compound; system; functional; remark; photon energy of vertical emission on hole capture at charge -1, if radiative [eV]; Franck-Condon photoionization energy for hole release from charge 0 [eV]
m-hafnium(IV) oxide; N–vacancy defect pair (N(O)–V(O)), at O sites with 4 Hf neighbors (average 2.20 Å) and 3 Hf neighbors (average 2.08 Å), spin moment 1 μB in the 0 charge state and 0 μB in the -1 charge state, with the -1 charge state in a metastable structure; HSE06; "the host also self-traps holes; such energies were too low in their lab check"; 3.48; 5.48